Computed values

compound  system  method  remark  result
ABC-type thermal ALD of Ir on Ir(111) (A = Ir(EtCp)(chd), B = NH3, C = H2)  doses: 10 Pa for 2 s then 100 Pa for 10 s then 100 Pa for 10 s, with 5 s purges, chd: 1,3-cyclohexadiene  a mean-field microkinetic model on rev-vdW-DF2 (worse than guessing on published processes)  this model missed its lab check; the model has no sink for the precursor's carbon, so any that stays limits growth; self-limited growth  net Ir growth per cycle (400 °C) 1.4 atoms/nm²
SiOCN (amorphous, 11 at% H, model formula Si40O40N18C10H14)  one HF molecule  transition-state theory on r2SCAN+rVV10  not checked against measurements; the glass is a bond-switching model; for the intact gas, which may also react with the glass; uncertain by an order of magnitude or more; a real film may be far more permeable; in some cells one of the path's saddles is unconfirmed, so the barrier may be too low, or the gas only turns or shifts at the saddle  log10 of the permeability in mol/(m s Pa) (dilute gas, 200 °C, median over 5 cells) -11.7; log10 of the permeability in mol/(m s Pa) (dilute gas, 400 °C, median over 5 cells) -12.2